DFT results

GeSiCSn (P3m1), (11-20) surface, 3.7 Å film by GGA-PBE -> ionisation energy 4.9 eV
mercury zinc sulfide (Hg<sub>2</sub>Zn<sub>3</sub>S<sub>5</sub>) (P1, #1), H<sub>i</sub>[0], 30-atom host supercell by WC -> calculated maximum bandgap in the neighbourhood of the Fermi energy 0.315 eV, calculated gap between the highest occupied and lowest unoccupied levels 0.000 eV